DFT results

We ran r²SCAN+rVV10 on cubic CaFrBr3 (space group Pm-3m, cubic) and found that its principal component of the electric field gradient at the francium site is 0.00 ×10²¹ V/m², its principal component of the electric field gradient at the calcium site is 0.00 ×10²¹ V/m², its principal component of the electric field gradient at the bromine site is 7.99 ×10²¹ V/m², its ηQ(Br) is 0.00, its Br quadrupolar coupling magnitude is 59.7 MHz and its highest zero-field quadrupole resonance frequency of the Br nuclei is 29.8 MHz.
When hexagonal Al3IrLa2 (space group P63/mmc, hexagonal) is calculated with r²SCAN, the ħω_p (intraband, unscreened) is 2.56 eV, the minimum principal-axis bare plasma energy ħω_p,min is 2.15 eV, the lowest plasmon frequency is 13.58 eV, the solar absorptivity of the opaque material is 45 %, the daylight transmission at 10 nm thickness is 17 % and the width of the hyperbolic region is 0.00 eV.
We ran r²SCAN+rVV10 on tetragonal Au2BaSiTe4 (space group I-42m, tetragonal) and found that its interband contribution to ε2 at 3 eV is 8.3 and its interband contribution to ε2 at 5 eV is 8.7.
When LaMg2Pd9 (space group P4/mmm) is calculated with r²SCAN, the mean atoms-in-molecules (AIM) basin volume for La is 17.7 Å³, the mean atoms-in-molecules (AIM) basin volume for Mg is 5.5 Å³ and the mean atoms-in-molecules (AIM) basin volume for Pd is 18.6 Å³.
We ran HSE06 on hexagonal Ni3Zn2O8 (space group P63mc, hexagonal) and found that its theoretical lowest direct bandgap is 1.97 eV and its theoretical band gap with SOC is 1.83 eV.
We ran r²SCAN on cubic Ru2Mo3N (space group P4132, cubic) and found that its electronic density of states at the Fermi level N(EF) is 0.95 per eV per atom.
We ran r²SCAN on orthorhombic InZn6Mg6 (space group Immm, orthorhombic) and found that its ratio of absorption cross-section to particle volume for a small sphere suspended in water at wavelengths of 400 to 700 nm is 5.3 μm²/μm³ and its ratio of absorption cross-section to particle volume for a small sphere suspended in water at wavelengths of 700 to 1350 nm is 1.3 μm²/μm³.
When cubic Ir2W3N (space group P4132, cubic) is calculated with r²SCAN, the reflectivity at 450 nm is 60 %, the reflectivity at 550 nm is 60 %, the reflectivity at 633 nm is 60 % and the reflectivity at 650 nm is 59 %.
We ran r²SCAN on Nb3Rh2Ir3 (space group Immm) and found that its ρλ figure of merit along the worst transport axis is 16.1 ×10⁻¹⁶ Ω m².
When tetragonal SnIn2Rh2 (space group P4/mbm, tetragonal) is calculated with r²SCAN, the atomic volume is 18.7 A^3/atom.
We ran r²SCAN+U on CrTaF6 (space group Fm-3m) and found that its atomic volume is 18.8 A^3/atom.
When hexagonal FeAsO4 (space group P6422, hexagonal) is calculated with r²SCAN+U, the average Bader charge of Fe is 1.97 e, the average Bader charge of As is 2.95 e and the average Bader charge of O is -1.23 e.
We ran r²SCAN+rVV10 on C15H14BrN2O3V (space group Pc) and found that its mean atoms-in-molecules (AIM) basin volume for N is 11.9 Å³, its mean atoms-in-molecules (AIM) basin volume for H is 6.1 Å³, its mean atoms-in-molecules (AIM) basin volume for V is 7.7 Å³, its mean atoms-in-molecules (AIM) basin volume for C is 10.3 Å³, its mean atoms-in-molecules (AIM) basin volume for O is 16.9 Å³ and its mean atoms-in-molecules (AIM) basin volume for Br is 35.7 Å³.
When trigonal Nb2ErRb3O8 (space group P-3m1, trigonal) is calculated with r²SCAN, the splitting of the top two valence bands is 0.00 eV.
We ran r²SCAN on orthorhombic Sn2Au9Ca3 (space group Immm, orthorhombic) and found that its atomic volume is 21.8 A^3/atom.
We ran r²SCAN on BaAu2Zn (space group R-3m) and found that its interband contribution to ε2 at 0.5 eV is 32, its interband contribution to ε2 at 0.75 eV is 35, its interband contribution to ε2 at 1 eV is 28, its interband contribution to ε2 at 1.25 eV is 21, its interband contribution to ε2 at 1.5 eV is 13 and its interband contribution to ε2 at 2 eV is 11.